DFT results

Compound; Space group; System; Functional; Remark; Result
gas-phase dissociation AlMe(OAc)⁻ → Al(OAc) + CH3⁻; -; -; ωB97M-V//ωB97X-D3(BJ); not checked against measurements; fragmentation energy at 0 K 2.64 eV
α-Al2O3; -; Cl replacing O next to an Al vacancy, charge +1, spin 1/2, about C1 symmetry, nucleus: Al with 6 O at 1.81 to 2.01 Å, 1.92 Å from the atom with the most spin; DD-PBE0 on HSE06 geometries; "the ground state is unsure; the isotropic part lacks core polarization"; "isotropic ²⁷Al HFCC -18.1 MHz; ²⁷Al dipolar hyperfine coupling b (A∥ = a_iso + 2b) 0.99 MHz"
(2×2)-O/Ru(0001) (0.25 ML, hcp hollow); -; "O atom (in ClMoO2; bonded to Mo, and to Ru of the surface) of the adsorbed product of the step MoO2Cl2 → MoO2Cl* + Cl*, coverage 0.99 per nm²"; RPBE ΔSCF on r2SCAN+rVV10 geometries; "not checked against measurements; the product may have lower forms"; O 1s binding energy shift relative to O bonded to Mo in gas-phase MoO2Cl2 (work function of the adsorbate-free surface added) -3.08 eV
cubic RuAl; No. 221; Sn replacing Al; r²SCAN; not checked against measurements; Sn impurity formation energy, referenced to bulk Sn and bulk Al 1.23 eV
wurtzite GaN with 16.7% Ca and 16.7% Ti on the cation sublattice; -; (0001) film at 0% biaxial strain, one quasi-random Ga32Ca8Ti8N48 cell, single domain; GGA-PBEsol; the same calculation in r2SCAN+rVV10 missed its lab check; effective piezoelectric coefficient d33,f of a clamped film along the film normal 5.06 pm/V
RuO4/m-HfO2(-111) (clean surface); -; coverage 0.76 per nm², intact; HSE06-D3//r2SCAN+rVV10; "not checked against measurements; the gap nearly closes, so it's sensitive to the cell and method"; electronic adsorption energy ΔE_ads, exothermic negative -1.08 eV
the gas-phase reaction TaF4(OtBu) → TaF3(OtBu) + F; -; -; PBE0-D3(BJ); -; "BDE_298 572.5 kJ/mol; entropy of reaction, ΔS_rxn (T = 298 K, P = 1 bar) 155 J/(mol K)"
diamond cubic Si; Fd-3m; Ga on Si's site next to interstitial Fe, charge 0, spin 3/2, about C3v symmetry, nucleus: Si with 4 Si at 2.35 to 2.36 Å, 4.58 Å from the atom with the most spin, mean of 3 alike; DD-PBE0 on HSE06 geometries; -; integrated spin magnetization in the atom's Voronoi volume 0.005 electrons
amorphous SiO2 surface with an OH density of 4.1 nm⁻²; -; "HfCl4 adsorbed on a full inhibitor layer of 1,3-dimethylimidazol-2-ylidene (bound by IMe + H* → C5H9N2*; 0.7 per nm²), 1.45 nm² cell"; HSE06-D3(BJ)//r2SCAN+rVV10; "not checked against measurements; includes a rearrangement of the surface; one patch of a glass that a learned potential made; the slab has a lower form"; non-dissociative adsorption energy (negative if bound) -2.41 eV
dissociative ionization of gaseous W(CO)5(NH3) to W(CO)4(NH3)⁺ + CO + 2e⁻ by electron impact; -; -; ωB97M-V//ωB97X-D3(BJ); "not checked against measurements; far from the other functionals"; thermodynamic energy threshold E_thr at 0 K 8.76 eV
I* on Si-terminated HfSi(210) (lattice constants b < c < a); -; -; rev-vdW-DF2; this method missed its lab check on binding energies; "harmonic-oscillator adsorption free energy at 10 Pa, 200 °C -1.95 eV; harmonic-oscillator adsorption free energy at 10 Pa, 300 °C -1.75 eV; harmonic-oscillator adsorption free energy at 10 Pa, 400 °C -1.54 eV"
Rh (fcc) sigma-3 (111)[1-10] symmetric tilt grain boundary containing Co; -; one solute atom per 0.75 nm²; GGA-PBEsol; only its sign in r2SCAN was checked against measurements; Rice-Wang change in cleavage work per impurity atom (negative when embrittling), impurity at its minimum-energy site on either cleaved surface -0.08 eV
bare Co(0001); -; "HfCl4 adsorbed on a full inhibitor layer of aniline (bound by aniline → C6H6N* + ½ H2; 2.0 per nm²), less one molecule per cell,, 1.47 nm² cell, gas at 10 Pa"; transition-state theory on r2SCAN+rVV10; "not checked against measurements; with estimated vibrations"; lg θeq for molecular adsorption at 250 °C, with no reactions considered 0.0
zinc blende GaN with Ca on 16.7% of the cation sites and Ge on 16.7% of the cation sites; -; stress-free, one quasi-random Ga32Ca8Ge8N48 cell; r2SCAN+rVV10; not checked against measurements; a lattice parameter 4.599 Å
Ni substituting for one Cu atom in the first layer of the Cu(110) surface; -; -; rev-vdW-DF2; this method missed its lab check on pure metals; "E_f(Ni_Cu) referenced to solid Cu and FM bulk Ni 0.43 eV; energy of segregation from the corresponding site 3.7 Å deep to this site (negative if favorable) 0.48 eV"
V_O in low-density a-InGaZnO4 (5.53 g/cm³); -; 168-atom sample no. 6; DD-PBE0; "a learned potential made the glass; not checked against measurements; corrected for the glass's own relaxation"; CTL (+2/0) depth from the CBM, most stable site at each charge 0.56 eV
Al at the Σ11 (113)[1-10] symmetric tilt grain boundary in bcc Mo; -; substituting for Mo, 3.04 solute atoms per nm²; LAK + Landauer transport; "the same calculation in r2SCAN missed its lab check on pure metals' clean boundaries; may not be converged"; "ΔRA relative to the clean boundary 0.261 fΩ m²; area-specific resistance 1.17 fΩ m²; average reflection probability R 57.9 %; Landauer conductance per unit area 0.4946 ×10¹⁵ S/m²"
orthorhombic SrNiGe2; No. 63; r2SCAN structure, axes c < a < b; r2SCAN + SOC + Boltzmann transport with a constant relaxation time; "the same calculation in r2SCAN missed its lab check on Hall coefficients for a constant mean free path; a component's sign depends on the scattering that is assumed; so anisotropic that a polycrystal's value can lie far from the mean"; "295 K ordinary Hall coeff. (low field, B along a, − for electrons, + for holes) 3.36 ×10⁻¹⁰ m³/C; low-field Hall coefficient R0 for H ∥ b at T = 295 K 0.400 ×10⁻¹⁰ m³/C; ordinary Hall coefficient R0 in the low-field limit (T = 295 K, H ∥ c, negative for electrons) 0.451 ×10⁻¹⁰ m³/C; orientationally averaged weak-field ordinary Hall coefficient at 295 K 1.40 ×10⁻¹⁰ m³/C"
polar dissociation of an isolated SiH2I2 molecule to SiH2I⁺ and I⁻ by electron impact; -; -; B2GP-PLYP-D3(BJ)//ωB97X-D3(BJ); not checked against measurements; thermodynamic energy threshold E_thr at 0 K 7.70 eV
Si0.5Ge0.5(100)-2×1 surface with one hydrogen atom bonded to each end of every dimer; -; BCl3 adsorbed, 1.22 nm² cell, gas at 10 Pa; transition-state theory on ωB97M-V//r2SCAN+rVV10; "not checked against measurements; one random arrangement of the alloy"; lg θeq for molecular adsorption at 250 °C, with no reactions considered -8.6
SiH3-NHSiH3(aq); -; before any attack on the bond shown by the dash; B3LYP-D4/C-PCM; -; r(Si–N_leaving) 1.728 Å
vapor-phase elimination of atomic H from SiH2(NCO) to give SiH(NCO); -; -; B2GP-PLYP-D3(BJ)//ωB97X-D3(BJ); not checked against measurements; bond dissociation energy at 0 K 2.54 eV
gaseous InCl(OtBu); -; name: (tert-butoxo)chloroindium; B2GP-PLYP-D3(BJ)//ωB97X-D3(BJ); not checked against measurements; "vertical ionization energy 8.24 eV; EA_v 2.30 eV; AEA 2.98 eV; VDE (anion) 3.52 eV"
4H-SiC; -; B replacing Si next to a Si vacancy, in the lowest form on its migration path; HSE06; "a rival form or path lies close; not checked against measurements"; relaxation volume in charge state 0 -13.8 Å3